leiteite (ZnAs2O4), Zn-site Al by r2SCAN+rVV10 with HSE06 band edges → zero-phonon transition energy for hole capture by the q = 0 defect 3.54 eV, Franck–Condon relaxation energy on hole trapping by the 0 charge state 1.40 eV, average phonon energy for hole capture in charge state 0 51 meV, S (Huang–Rhys, lower bound) for h⁺ capture at q = 0 27.1, classical hole capture barrier from the configuration coordinate diagram (initial charge 0) 0.82 eV, luminescence peak if a centre of charge 0 captures a hole radiatively 2.14 eV
ScSbTe3 in Pnma, interstitial Sc by r2SCAN+rVV10 with HSE06 band edges → zero-phonon transition energy for hole capture by the q = +2 defect 0.60 eV, Franck–Condon relaxation energy on hole trapping by the +2 charge state 0.20 eV, average phonon energy for hole capture in charge state +2 22 meV, S (Huang–Rhys, lower bound) for h⁺ capture at q = +2 9.0, classical hole capture barrier from the configuration coordinate diagram (initial charge +2) 0.20 eV, luminescence peak if a centre of charge +2 captures a hole radiatively 0.40 eV
RuAsP in Pmn21, vacancy on the Ru sublattice by r2SCAN with HSE06 band edges (remark: further charges may be stable) → zero-phonon transition energy for hole capture by the q = -1 defect 0.75 eV, Franck–Condon relaxation energy on hole trapping by the -1 charge state 0.11 eV, luminescence peak if a centre of charge -1 captures a hole radiatively 0.65 eV, photoluminescence linewidth at room temperature for recombination of a valence-band hole with the defect in charge state -1 0.18 eV
Bi7Ta3O18 in P1, F on O's site, site 1a at 0.32 0.47 0.93 by r2SCAN with HSE06 band edges → zero-phonon transition energy for hole capture by the q = 0 defect 3.10 eV, Franck–Condon relaxation energy on hole trapping by the 0 charge state 1.25 eV, average phonon energy for hole capture in charge state 0 40 meV, S (Huang–Rhys, lower bound) for h⁺ capture at q = 0 31.8, classical hole capture barrier from the configuration coordinate diagram (initial charge 0) 0.68 eV, luminescence peak if a centre of charge 0 captures a hole radiatively 1.84 eV